Computed values

| crystal | case | functional | cation energy change on optimisation from the neutral molecule's geometry [eV] |
|---|---|---|---|
| gaseous MoO2Br | name: bromodioxomolybdenum | ωB97M-V//ωB97X-D3(BJ) | -0.32 |